Computed values

formula  case  method  mean Nb-O bond length [Å]  mean Mg-O bond length [Å]  mean bridged Mg-Nb distance [Å]  shortest intermolecular H-H contact [Å]  shortest intermolecular C-H contact [Å]  shortest intermolecular C-C contact [Å]
solid MgNb2(C2H6O)2(OEt)12 (C2H6O has SMILES CCO)  molecular crystal, space group P-1, 1 formula unit per primitive cell, an ordered model of a disordered crystal  rev-vdW-DF2  1.994  2.090  3.300  2.22  2.92  3.52